DFT results

According to DFT-LDA, monoclinic MnMoGe₂ (P2₁) (remark: doubtful: it includes the strain energy of another functional's geometry) has a formation energy of -0.08 eV per atom. At the DFT (PBE) level, CuPt-ordered Ga₂PAs (R3m) (+3% [0001] uniaxial strain, lateral dimensions fixed) shows a lowest zone-center optical phonon frequency (negative if imaginary) of 71.83 1/cm. According to DFT-LDA, monoclinic Li₅NaCl₆ (C2/m) has a me* of 0.46 m_0. According to MACE-MPA-0 (machine-learned potential), W3MoO12 (Pmm2) (+1.5% biaxial strain in the (100) plane) has a ΔE vs. the undeformed cell of 4.272 meV atom⁻¹ and an average in-plane normal stress (+ tensile, − compressive) of 3.069 GPa. According to HSE06 hybrid DFT, orthorhombic TiSnS₄ (Imma) has a calculated minimum direct energy gap of 0.572 eV. According to HSE06 hybrid DFT, MnNiF4 (Cmmm) (+2.25% biaxial strain in the (100) plane) has a magnetization M of 0.50 μB per atom. At the DFT-LDA level, trigonal CoNiSbI (P3m1) shows a magnetization M of 0.59 μB per atom. At the DFT-LDA level, trigonal ZrMoN₂ (P3m1) (shear strain of +1.12% between the [0001] and [11̄00] directions) shows an electronic DOS in a window of about ±0.4 eV centered on the Fermi energy of 0.424 states/eV per atom. According to DFT (PBE), pyrochlore Sm₂Hf₂O₇ has a mean atomic volume of 13.7 Å3/atom. According to TPSS, monoclinic Pb₂ScTaS₆ (C2/m) (remark: doubtful) has a me* of 0.45 m_0. According to PBE+D3(BJ)-ATM, tetragonal LuOBiS₂ (P4/nmm) has a formation energy of -1.77 eV per atom. According to LAK, trigonal Ge₂SiC (P3m1) (at 8 GPa) has a mean atomic volume of 17.2 Å3/atom.